First-principles data

Within r²SCAN with HSE06 band edges, Ti on Bi's site in Bi2Ti4O11 [C2/c] (remark: further charges may be stable) is found to have a PL band width W(300 K) for hole capture by the 0 state of 0.62 eV.